Q: What does HSE06 hybrid DFT give for ZrTi3Pd4In2Sb2 in No. 5?
A: The lattice parameter along the a axis is 8.755 Å, the length of lattice vector b is 12.45 Å, the lattice parameter c is 6.183 Å, the density ρ is 7.889 g/cc, the mean NN distance is 2.663 Å and the mean nearest-neighbour (NN) distance of zirconium for a coordination number of 10 is 2.952 Å.

Q: What does r2SCAN meta-GGA give for a Pt atom occupying an Ir lattice site (PtIr) in La2MnIr3 in No. 166 (1 of 12 replaced)?
A: The lattice parameter along the a axis is 5.651 Å, the lattice parameter c is 12.48 Å, the average of the 12 shortest interatomic distances from the doping site is 2.986 Å and the volumetric strain based on volume per atom is 0.355 %.

Task: estimate the r2SCAN meta-GGA result for NiSn2 in No. 62.
Answer: lattice parameter along the a axis 5.056 Å, length of lattice vector b 4.071 Å, lattice parameter c 11.70 Å, density ρ 8.170 g/cc, mean NN distance 2.601 Å and shortest interatomic distance 2.577 Å

Q: What does DFT (PBEsol) give for Ca3Zn11 in No. 71?
A: The lattice parameter along the a axis is 4.319 Å, the length of lattice vector b is 8.883 Å, the lattice parameter c is 12.86 Å, the density ρ is 5.650 g/cc, the mean NN distance is 2.648 Å and the mean nearest-neighbour (NN) distance of calcium for a coordination number of 17 is 3.224 Å.

Q: What does DFT (PBEsol) give for PtPdTeSe3 in Pc?
A: The lattice parameter along the a axis is 7.428 Å, the length of lattice vector b is 5.905 Å, the lattice parameter c is 6.032 Å, the density ρ is 8.361 g/cc, the mean NN distance is 2.463 Å and the ∠(a, c) of the conventional cell is 90.57 °.

Task: estimate the r2SCAN meta-GGA result for ScAgTiS4 in No. 74.
Answer: lattice parameter along the a axis 7.287 Å, length of lattice vector b 7.555 Å and lattice parameter c 10.50 Å

In the lab, CsO (Immm) shows a density of 4.74 g/cm³ (powder, X-ray density).
Task: estimate the HSE06 hybrid DFT result for CsO in No. 64.
Answer: lattice parameter along the a axis 7.554 Å, length of lattice vector b 7.768 Å, lattice parameter c 7.231 Å, density ρ 4.662 g/cc, mean NN distance 2.216 Å and shortest interatomic distance 1.473 Å

In experiments on CdSe (F-43m), a = 6.084 Å (sphalerite).
Task: estimate the r2SCAN meta-GGA result for zinc-blende CdSe in No. 216.
Answer: lattice parameter along the a axis 6.134 Å

Task: estimate the r2SCAN meta-GGA result for a Be atom occupying an Al lattice site (BeAl) (next to 2 As and 2 P) in InAl3P2As2 in No. 115 (1 of 12 replaced).
Answer: lattice parameter along the a axis 3.970 Å, lattice parameter c 11.44 Å, average of the 4 shortest interatomic distances from the doping site 2.267 Å and volumetric strain based on volume per atom -1.621 %

Q: What does rVV10 give for an As atom occupying a P lattice site (AsP) in H3Sn2PCO3Cl2 in No. 2 (1 of 4 replaced)?
A: The lattice parameter along the a axis is 4.762 Å, the length of lattice vector b is 6.057 Å, the lattice parameter c is 13.76 Å, the average of the 3 shortest interatomic distances from the doping site is 1.732 Å and the volumetric strain based on volume per atom is 1.107 %.

Q: What does HSE06 hybrid DFT give for Cu2MgSnSTe3 in No. 8?
A: The lattice parameter along the a axis is 8.561 Å, the length of lattice vector b is 8.610 Å, the lattice parameter c is 7.312 Å, the density ρ is 5.166 g/cc, the mean NN distance is 2.471 Å and the mean nearest-neighbour (NN) distance of tin for a coordination number of 4 is 2.689 Å.

Q: What does DFT (PBEsol) give for a Ti atom occupying a Cr lattice site (TiCr) in CrFe2Al in No. 123 (1 of 8 replaced)?
A: The lattice parameter along the a axis is 2.781 Å, the lattice parameter c is 5.708 Å, the average of the 8 shortest interatomic distances from the doping site is 2.423 Å and the volumetric strain based on volume per atom is 1.115 %.

Task: estimate the r2SCAN meta-GGA result for BaCa2Sn in No. 63.
Answer: lattice parameter along the a axis 5.169 Å, length of lattice vector b 13.58 Å, lattice parameter c 9.122 Å, density ρ 3.487 g/cc, mean NN distance 3.384 Å and shortest interatomic distance 3.253 Å

As measured, SrSnF6 (Fm-3m) has a = 8.594 Å (ordered ReO3 type, cubic, form listed for 953 K and below).
Task: estimate the r2SCAN meta-GGA result for SrSnF6 in No. 225.
Answer: lattice parameter along the a axis 8.756 Å

Q: What does HSE06 hybrid DFT give for a P atom occupying a S lattice site (PS) (next to 2 S) in KTlS3 in No. 9 (1 of 24 replaced)?
A: The lattice parameter along the a axis is 7.290 Å, the length of lattice vector b is 10.36 Å, the lattice parameter c is 7.421 Å, the average of the 2 shortest interatomic distances from the doping site is 2.068 Å and the volumetric strain based on volume per atom is 0.481 %.

Q: What does r2SCAN meta-GGA give for a Bi atom occupying a Sn lattice site (BiSn) in Sc4RuRh2Sn in No. 166 (1 of 4 replaced)?
A: The lattice parameter along the a axis is 4.633 Å, the lattice parameter c is 23.35 Å, the average of the 14 shortest interatomic distances from the doping site is 3.152 Å and the volumetric strain based on volume per atom is 0.895 %.

Q: What does r2SCAN meta-GGA give for SrScSb in I4/mmm?
A: The lattice parameter along the a axis is 4.654 Å and the lattice parameter c is 16.82 Å.

Task: estimate the r2SCAN meta-GGA result for a Bi atom occupying a Pd lattice site (BiPd) in SrPdPt2O6 in No. 65 (1 of 4 replaced).
Answer: lattice parameter along the a axis 7.385 Å, length of lattice vector b 10.51 Å, lattice parameter c 3.259 Å, average of the 4 shortest interatomic distances from the doping site 2.208 Å and volumetric strain based on volume per atom 2.709 %

Q: What does r2SCAN meta-GGA give for a Pb atom occupying a Li lattice site (PbLi) in LiCd2GaSe4 in No. 82 (1 of 4 replaced)?
A: The lattice parameter along the a axis is 6.006 Å, the lattice parameter c is 12.03 Å, the average of the 4 shortest interatomic distances from the doping site is 2.910 Å and the volumetric strain based on volume per atom is 5.060 %.

Q: What does DFT (PBEsol) give for a Bi atom occupying a Sb lattice site (BiSb) (site 2 of 2) in CaRhSb2 in No. 160 (1 of 16 replaced)?
A: The lattice parameter along the a axis is 4.262 Å, the lattice parameter c is 18.37 Å, the average of the 3 shortest interatomic distances from the doping site is 2.812 Å and the volumetric strain based on volume per atom is 0.388 %.

Q: What does HSE06 hybrid DFT give for YCuOS in P4/nmm?
A: The lattice parameter along the a axis is 3.813 Å, the lattice parameter c is 8.392 Å, the density ρ is 5.457 g/cc, the mean NN distance is 2.313 Å and the mean nearest-neighbour (NN) distance of sulfur for a coordination number of 4 is 2.411 Å.

Task: estimate the HSE06 hybrid DFT result for an I atom occupying a Br lattice site (IBr) in a sheet of NbS2Br2 (1 of 12 replaced).
Answer: lattice parameter along the a axis 6.706 Å, length of lattice vector b 11.37 Å, separation of the outermost nuclei along the surface normal 4.072 Å, average of the 2 shortest interatomic distances from the doping site 2.942 Å and relative change in area per atom 0.908 %

Task: estimate the HSE06 hybrid DFT result for a Ti atom occupying an Y lattice site (TiY) in SrYF5 in No. 15 (1 of 4 replaced).
Answer: lattice parameter along the a axis 4.261 Å, length of lattice vector b 15.57 Å, lattice parameter c 5.634 Å, average of the 8 shortest interatomic distances from the doping site 2.119 Å and volumetric strain based on volume per atom -3.300 %

Q: What does r2SCAN meta-GGA give for a sheet of Zr2SeTe3?
A: The lattice parameter along the a axis is 7.921 Å and the separation of the outermost nuclei along the surface normal is 3.604 Å.